Formula; Symmetry; System; Functional; Remark; Result
CsPrS2; R-3m; (11-20) surface, 4.2 Å film; DFT-PBEsol; -; net moment 0.50 μB/atom
V3Ga2; P4/mbm; -; r2SCAN+SOC; doubtful: it includes the strain energy of another functional's geometry; energy of formation -0.18 eV/atom
Al2ZnAu2La; C2/m; Ni dopant on an Au site (NiAu), sublattice concentration 1/8; hybrid DFT (HSE06); -; substitution energy 0.47 eV
CrRh3; P63/mmc; (0001) surface, 8.4 Å film; DFT-PBEsol; -; "density of states within about 0.2 eV of the Fermi level 1.337 states/eV per atom; spin polarisation near the Fermi level 2.86 %; largest spin moment on one atom 1.234 μB"
MoWNbTa(110) surface; P4mm; d_slab = 6.8 Å; TM; -; density of states within about 0.2 eV of the Fermi level 1.053 states/eV per atom
Zn3Se2Te; P3m1; -; DD-PBE0; -; "theoretical widest gap near the Fermi level 1.387 eV; theoretical gap between filled and empty levels 1.387 eV"
AlScLu2O6; R3; -; RS-DDH; -; "theoretical widest gap near the Fermi level 6.712 eV; theoretical gap between filled and empty levels 6.712 eV"
CoMoGe4; Pmc21; -; hybrid DFT (HSE06); -; density of states within about 0.4 eV of the Fermi level 0.267 states/eV per atom
AlFeRuTa; F-43m; -; PET-OMat-S+D3(BJ) (machine-learned potential); -; energy of formation -0.59 eV/atom
RbHgF2Br; P21/m; (010) surface, 4.8 Å film; DFT-PBEsol; -; ionization energy 6.10 eV
Mo3NbAs6; Cm; neutral Mo monovacancy (VMo) (next to 6 As, 3 Mo and 2 Nb), calculated in a cell of 30 atoms; TM; -; density of states within about 0.4 eV of the Fermi level 0.437 states/eV per atom
BaMgS2O8; R-3; Te substituting for S, 1 in 8; r2SCAN+D3(BJ); -; "theoretical widest gap near the Fermi level 3.937 eV; theoretical gap between filled and empty levels 3.937 eV"
IrNbTaTi; F-43m; -; DFT-PBEsol; without LO-TO splitting; top optical phonon 260 cm-1
InCuLu(10-10) surface; P-62m; d_slab = 12.6 Å; hybrid DFT (HSE06); -; theoretical band gap 0.00 eV
TaHfSe2Te2; P-1; neutral Te monovacancy (VTe) (next to 1 Hf and 2 Ta), 24-atom cell, μ_i = μ_i(pure element); DFT (r2SCAN); doubtful: it includes the strain energy of another functional's geometry; defect formation energy 2.08 eV
ZrHf3N2; P-3m1; neutral N self-interstitial (N_i), 36-atom cell, μ_i = μ_i(pure element); PET-OMAD-S (machine-learned potential); -; defect formation energy -3.67 eV
Al2PAs(110) surface; I-42d; d_slab = 7.9 Å; HISS; doubtful: it includes the strain energy of another functional's geometry; surface energy 0.97 J/m2
In2CuNb; P4/mmm; Ti dopant on a Nb site (TiNb), sublattice concentration 1/8; DFT-PBEsol; -; density of states within about 0.4 eV of the Fermi level 0.319 states/eV per atom
Sc5GeS4(001) surface; I4/m; d_slab = 10.4 Å; DFT (r2SCAN); -; "mean distance to the nearest neighbour 2.557 Å; distance between the film's outermost nuclei 8.490 Å; shortest distance between two atoms 2.481 Å"
Zn2AgZr3; P4/mmm; neutral Zr monovacancy (VZr) (8-fold site), calculated in a cell of 24 atoms; r2SCAN+SOC; -; density of states within about 0.4 eV of the Fermi level 0.842 states/eV per atom
In2Ga2Se3Te; Pm; sheet, 1 layer; r2SCAN+D3(BJ); -; cleavage energy 0.19 J/m2
HgGeSe(010) surface; P21/m; d_slab = 9.9 Å; hybrid DFT (HSE06); -; theoretical band gap 0.42 eV
Ru4Nb3Ta(110) surface; P4/mmm; d_slab = 4.3 Å; DFT-PBEsol; -; density of states within about 0.2 eV of the Fermi level 0.970 states/eV per atom
Mg5Sn2; Ibam; -; PET-OMat-S (machine-learned potential); without LO-TO splitting; top optical phonon 258 cm-1